Calculated properties

| crystal | symmetry | case | method | remark | result |
|---|---|---|---|---|---|
| graphite(0001) surface | - | one impact of a neutral 5 eV Ar atom, incidence angle 60° from the surface normal, impact parameters 1.62 and 0.99 Å to two top-layer C atoms, slab at 0 K, depth measured from the topmost host atom, positive inward | r2SCAN molecular dynamics | one trajectory, not a mean | projectile depth at 88.4 fs -2.38 Å; projectile depth at 104 fs -2.58 Å; projectile depth at 119.6 fs -2.81 Å; projectile depth at 150.7 fs -3.33 Å; projectile depth at 166.3 fs -3.60 Å |
| Ta–N bond cleavage in TaO(OH)2-NHTaO(OH)2 (a cluster model of an oxidized tantalum nitride surface) by HF2⁻ in aqueous solution | - | 3 additional explicit H₂O, etchant at 1 mol L⁻¹, path starting with binding of the new group at the metal center | PBE0-D3(BJ)/SMD//B3LYP-D4 | this method missed its lab check; includes the metal's uptake of water; the metal may hold too few waters; forms with a further bridge, which can be much lower, were left out | G_rel of the reactant complex (RC) at 25 °C, with the infinitely separated reactants set to zero -84.3 kJ/mol; Gibbs energy of activation for TS1 measured from the separated reactants (Ta-F formation and H transfer, 25 °C) -58.9 kJ/mol; G(intermediate) − G(separated reactants) at 25 °C (bond intact, new non-aqua ligand on the metal) -124.0 kJ/mol; ΔG(TS2, Ta–N cleavage + H transfer) vs. separated reactants at 25 °C -86.8 kJ/mol; ΔG(separated reactants → product complex) at 25 °C -180.6 kJ/mol |
| gaseous InMe2(SiH3) | - | name: dimethyl(silyl)indium | binary-encounter-Bethe (BEB) theory on Hartree-Fock orbitals with an ωB97M-V threshold | not checked against measurements | total electron-impact ionization cross section Q_ion(10 eV) 0.267 Å²; total electron-impact ionization cross section Q_ion(12 eV) 0.992 Å²; total electron-impact ionization cross section Q_ion(15 eV) 2.59 Å²; total electron-impact ionization cross section Q_ion(20 eV) 6.13 Å²; total electron-impact ionization cross section Q_ion(30 eV) 10.7 Å²; total electron-impact ionization cross section Q_ion(50 eV) 14.2 Å² |
| gas-phase dissociation Rh(EtCp)(C2H4)2⁻ → Rh(EtCp)(C2H4)⁻ + C2H4 | - | - | ωB97M-V//ωB97X-D3(BJ) | not checked against measurements; the ion is at best metastable | dissociation energy at 0 K 0.43 eV |
| 2H-molybdenum diselenide | - | F replacing Se | r2SCAN+rVV10 with HSE06 band edges | a charge may not be stable; this method missed its lab check | trap level Et − Ev (0/−) 1.39 eV; trap depth Ec − Et (0/−) 0.01 eV |
| interstitial H in amorphous InGaZnO4 (cooled at 3 K/ps) | - | mean over samples | HSE06 | a learned potential made the glass; not checked against measurements; the RPA puts such levels lower in energy; some of its traps are shallow in r2SCAN, and may ionise in a larger cell | trap depth below EC of the (+1/-1) level, with the energetically preferred site taken for each charge -0.66 eV |
| gaseous Ga(allyl) | - | - | PBE0-D3(BJ) | - | shortest center-to-ligand Ga-C distance 2.324 Å; maximum Ga-C distance between the central atom and its ligands 2.351 Å; intrinsic atomic orbital partial charge on the central gallium 0.30 e; atoms-in-molecules (AIM) charge of the central Ga atom 0.51 e |
| GaN:B (8.33 cat%), layered hexagonal structure with the layers fixed flat | - | epitaxial constraint: wurtzite-phase (0001), biaxial strain -1%, single quasirandom configuration, Ga44B4N48 | r2SCAN | not checked against measurements | unit-cell edge length a 3.100 Å; lattice constant c 5.434 Å |
| tetragonal LiGe | I41/a, tetragonal | structure optimized with r2SCAN | r2SCAN + Boltzmann transport with a constant relaxation time | this method missed its lab check on Hall coefficients for a constant mean free path; its Fermi surface is small, so slight doping could change this greatly; a component's sign depends on the scattering that is assumed | weak-field ordinary Hall coefficient at 295 K with the magnetic field along the a axis -55.7 ×10⁻¹⁰ m³/C; low-field ordinary Hall coefficient RH at 295 K for B ∥ c 23.4 ×10⁻¹⁰ m³/C; orientationally averaged weak-field ordinary Hall coefficient at 295 K -29.4 ×10⁻¹⁰ m³/C |
| an interstitial N2 molecule in amorphous In-Ga-Zn oxide (In:Ga:Zn = 1:3:2) | - | at a site beside a void where it rests at charge 0 as an N2 molecule, with N bonded to no metal, and N bonded to no metal, Fermi level at the conduction band minimum, against N2 gas | HSE06 (relaxed in HSE06) | a learned potential made the glass; not checked against measurements; without dispersion; one site in one model | defect formation energy, q = 0 1.14 eV |
| the aqueous equilibrium [Cr(H2O)6]³⁺ + F⁻ ⇌ [CrF(H2O)5]²⁺ + H2O | - | - | ωB97M-V/SMD//B3LYP-D4 with no outer waters | this method missed its lab check; the method's mean absolute error on like measurements is 8.1 log units | log10 of the stability constant at 25 °C 24.6; standard molar Gibbs energy of reaction at 25 °C -140.5 kJ/mol |
| wurtzite AlN with La on 8.33% of the cation sites, with the dopants filling adjacent basal planes in turn | - | stress-free, Al44La4N48 cell, single domain | LDA | not checked against measurements | elastic stiffness constant C11 329 GPa; elastic stiffness constant C12 133 GPa; elastic stiffness constant C13 113 GPa; elastic stiffness constant C33 313 GPa; elastic stiffness constant C44 80 GPa |
| cubic RuSi (ruthenium monosilicide) | Pm-3m, cubic | V_Ru-V_Si divacancy | RPBE | the same calculation in r2SCAN missed its lab check on diffusion in compounds | E_f,eff (300 °C, stoichiometric composition) 1.50 eV |
| Al0.83Sc0.17N:La (12.5 cat%), layered hexagonal structure with the layers fixed flat | - | zero external stress, random alloy modelled by one Al34Sc8La6N48 SQS | r2SCAN+rVV10 | not checked against measurements | unit-cell edge length a 3.511 Å; lattice constant c 4.360 Å |
| the product complex of the gas-phase ligand exchange MoF5 + AlH3 → MoHF4 + AlH2F | - | doublet | ωB97X-D3(BJ) | - | MBO of the extra F–Al bond between the two reactants 0.73; overall charge on the first reactant's atoms by Hirshfeld (stockholder) partitioning -0.30 e; total spin population on the atoms of the first reactant 0.99 |
| MoOCl2 on the (110) surface of molybdenum precovered with 6.2 oxygen atoms per nm² | - | 1.12 nm² of surface per periodic cell | optB88-vdW//rev-vdW-DF2 | the same calculation in rev-vdW-DF2 missed its lab check on clean surfaces; the layer rearranges into a higher form than its reference, and a lower one may exist; an adsorbed state may be short-lived | adsorption energy, with more negative values meaning stronger binding -3.77 eV; change in adsorbate binding energy from the clean surface (positive = weakened, negative = strengthened) 1.27 eV |